First-principles data

Q: What does DFT (r2SCAN) give for Nb4ZnC2P (space group P-6m2)?
A: The unit-cell parameter a is 3.238 angstrom, the lattice constant c is 12.44 angstrom, the ρ_calc is 7.232 g cm⁻³ and the ⟨dNN⟩ is 2.320 angstrom.